DFT results

SnNiSc (F-43m) by DFT (r2SCAN) -> theoretical band gap 0.00 eV
Sn$_2$MgBeAs$_4$ (I-42m) by PBE0 -> theoretical band gap 1.50 eV
AgLaYAl (F-43m), on the lattice of MgLaYAl by HISS -> theoretical band gap 0.00 eV
Cd$_2$Be$_2$SeTe$_3$ (Amm2) by hybrid DFT (HSE06) -> theoretical band gap 1.88 eV
V$_4$Hf$_2$CN$_5$ (P3m1) by vdW-DF-cx -> theoretical band gap 0.00 eV
KRbP$_2$F$_8$ (C2) by HISS+SOC -> theoretical band gap 6.78 eV
FeIr5 (Cmmm) by hybrid DFT (HSE06) -> theoretical band gap 0.00 eV
GeH3Cl (Cmc21) by GW (G0W0@HSE06) -> theoretical band gap 8.24 eV
HfSn$_2$SiO$_6$ (R3), (0001) plane strained biaxially by -3%, remaining dimensions unchanged by sX-LDA -> theoretical band gap 1.76 eV
Au$_2$HfSr (P4/mmm) by hybrid DFT (HSE06) -> theoretical band gap 0.00 eV
RbNa2P (Fm-3m) by hybrid DFT (HSE06) -> theoretical band gap 1.58 eV
PtCaN (P4$_2$/mmc) by DFT (r2SCAN) -> theoretical band gap 0.00 eV